Relaxed structures from a DFT study of these cases:
- Pt in place of one Ti atom 0.2 Å below the Si/Ti-terminated Ti5Si3(0001) surface
- Pt in place of one Ti atom 1.1 Å below the Si/Ti-terminated Ti5Si3(0001) surface
- Pt in place of one Ti atom 3.8 Å below the Si/Ti-terminated Ti5Si3(0001) surface
- Pt in place of one Ti atom 5.1 Å below the Si/Ti-terminated Ti5Si3(0001) surface

They can include metastable forms, forms that only their symmetry keeps from distorting, and reference structures, such as a clean host or a free molecule. Many lattices were held, and may come from another functional. Learned potentials proposed many of the starting structures, and made any amorphous part.

A slab (1 Pt, 18 Si and 27 Ti atoms), relaxed in rev-vdW-DF2 with the first 16 atoms held:
46
Lattice="7.4436 0 0 -3.7218 6.4463 0 0 0 26.3" pbc="T T F"
Si 2.915 0 5.5
Ti 5.585 0 5.5
Ti 0.929 1.609 5.5
Si -1.458 2.524 5.5
Si 2.264 3.922 5.5
Ti -2.793 4.837 5.5
Ti 3.722 2.149 6.776
Ti 0 4.298 6.776
Ti 1.858 0 8.052
Si 4.529 0 8.052
Ti -0.929 1.609 8.052
Si 1.458 2.524 8.052
Si -2.264 3.922 8.052
Ti 2.793 4.837 8.052
Ti 3.722 2.149 9.328
Ti 0 4.298 9.328
Si 2.925 0 10.618
Ti 5.598 0 10.604
Ti 0.925 1.598 10.606
Si -1.459 2.53 10.598
Si 2.263 3.916 10.598
Ti -2.797 4.849 10.607
Ti 3.728 2.155 11.874
Ti 0.006 4.292 11.874
Ti -0.921 1.596 13.142
Ti 2.801 4.851 13.143
Ti 1.852 0 13.191
Si 4.517 0 13.152
Si 1.466 2.532 13.152
Si -2.256 3.915 13.154
Ti 3.723 2.15 14.446
Ti 0.003 4.297 14.445
Ti 5.625 0 15.643
Si 3.019 0 15.739
Ti 0.918 1.603 15.655
Si -1.46 2.553 15.704
Si 2.261 3.892 15.71
Ti 4.639 4.844 15.658
Ti 3.766 2.224 17.162
Ti 0.036 4.224 17.161
Pt 1.764 0.003 17.888
Ti -0.835 1.513 18.037
Ti 2.884 4.931 18.042
Si 4.57 0 18.177
Si 1.513 2.454 18.301
Si -2.211 4 18.311

A slab (1 Pt, 18 Si and 27 Ti atoms), relaxed in rev-vdW-DF2 with the first 16 atoms held:
46
Lattice="7.4436 0 0 -3.7218 6.4463 0 0 0 26.3" pbc="T T F"
Si 2.915 0 5.5
Ti 5.585 0 5.5
Ti 0.929 1.609 5.5
Si -1.458 2.524 5.5
Si 2.264 3.922 5.5
Ti -2.793 4.837 5.5
Ti 3.722 2.149 6.776
Ti 0 4.298 6.776
Ti 1.858 0 8.052
Si 4.529 0 8.052
Ti -0.929 1.609 8.052
Si 1.458 2.524 8.052
Si -2.264 3.922 8.052
Ti 2.793 4.837 8.052
Ti 3.722 2.149 9.328
Ti 0 4.298 9.328
Ti 5.602 0.001 10.597
Ti 0.922 1.594 10.597
Si -1.461 2.535 10.606
Si 2.257 3.914 10.606
Ti 4.642 4.851 10.597
Si -0.796 6.444 10.606
Ti 3.722 2.149 11.874
Ti 0 4.298 11.879
Si 1.453 2.528 13.145
Si -2.259 3.923 13.145
Si 0.805 6.441 13.145
Ti -0.927 1.61 13.166
Ti 2.791 4.839 13.166
Ti -1.865 6.444 13.166
Ti 3.721 2.149 14.422
Ti 0 4.298 14.449
Si 2.942 0.037 15.718
Ti 5.618 0.012 15.671
Ti 0.923 1.575 15.671
Si 5.94 2.53 15.718
Si 2.282 3.88 15.718
Ti 4.624 4.86 15.671
Ti 3.721 2.149 17.128
Pt -0.001 4.298 17.091
Ti 1.693 0.056 18.05
Ti 6.548 1.439 18.05
Ti 2.922 4.952 18.05
Si 1.449 2.592 18.168
Si -2.202 3.895 18.168
Si 0.751 6.406 18.169

A slab (1 Pt, 18 Si and 27 Ti atoms), relaxed in rev-vdW-DF2 with the first 16 atoms held:
46
Lattice="7.4436 0 0 -3.7218 6.4463 0 0 0 26.3" pbc="T T F"
Si 2.915 0 5.5
Ti 5.585 0 5.5
Ti 0.929 1.609 5.5
Si -1.458 2.524 5.5
Si 2.264 3.922 5.5
Ti -2.793 4.837 5.5
Ti 3.722 2.149 6.776
Ti 0 4.298 6.776
Ti 1.858 0 8.052
Si 4.529 0 8.052
Ti -0.929 1.609 8.052
Si 1.458 2.524 8.052
Si -2.264 3.922 8.052
Ti 2.793 4.837 8.052
Ti 3.722 2.149 9.328
Ti 0 4.298 9.328
Ti 0.921 1.605 10.62
Si -1.457 2.526 10.606
Si 2.263 3.921 10.606
Ti -2.792 4.846 10.62
Si -0.805 6.445 10.606
Ti 1.871 6.441 10.62
Ti 3.722 2.149 11.872
Ti 0 4.298 11.853
Ti 1.831 0.017 13.156
Si 4.515 0.01 13.174
Ti 6.513 1.577 13.155
Si 1.473 2.532 13.174
Si 5.178 3.905 13.174
Ti 2.821 4.852 13.156
Ti 3.722 2.149 14.425
Pt 0 4.298 14.484
Si 2.96 0.009 15.657
Ti 5.645 0.023 15.672
Ti 0.919 1.546 15.672
Si 5.956 2.56 15.656
Si 2.249 3.878 15.657
Ti 4.6 4.877 15.673
Ti 3.722 2.149 17.132
Ti 0 4.297 17.193
Ti -0.937 1.636 18.023
Ti 2.773 4.816 18.024
Ti -1.836 6.44 18.025
Si 4.571 0.003 18.262
Si 1.44 2.486 18.262
Si 5.155 3.957 18.264

A slab (1 Pt, 18 Si and 27 Ti atoms), relaxed in rev-vdW-DF2 with the first 16 atoms held:
46
Lattice="7.4436 0 0 -3.7218 6.4463 0 0 0 26.3" pbc="T T F"
Si 2.915 0 5.5
Ti 5.585 0 5.5
Ti 0.929 1.609 5.5
Si -1.458 2.524 5.5
Si 2.264 3.922 5.5
Ti -2.793 4.837 5.5
Ti 3.722 2.149 6.776
Ti 0 4.298 6.776
Ti 1.858 0 8.052
Si 4.529 0 8.052
Ti -0.929 1.609 8.052
Si 1.458 2.524 8.052
Si -2.264 3.922 8.052
Ti 2.793 4.837 8.052
Ti 3.722 2.149 9.328
Ti 0 4.298 9.328
Si 2.963 0 10.592
Ti 5.595 0 10.589
Ti 0.923 1.574 10.599
Si -1.451 2.533 10.601
Si 2.271 3.913 10.601
Ti -2.799 4.873 10.599
Ti 3.749 2.157 11.867
Ti 0.027 4.289 11.867
Si 4.557 0 13.13
Ti -0.888 1.56 13.149
Si 1.496 2.538 13.14
Si -2.226 3.909 13.14
Ti 2.834 4.887 13.149
Pt 1.923 0.001 13.206
Ti 3.753 2.155 14.415
Ti 0.032 4.292 14.415
Si 3.011 0 15.7
Ti 5.622 0 15.659
Ti 0.913 1.561 15.676
Si -1.459 2.557 15.673
Si 2.263 3.891 15.673
Ti -2.809 4.886 15.676
Ti 3.722 2.176 17.111
Ti 0 4.272 17.112
Ti 1.855 0.001 18.029
Ti 6.496 1.624 18.067
Ti 2.775 4.823 18.067
Si 4.536 0.001 18.195
Si 1.436 2.485 18.254
Si -2.286 3.962 18.254
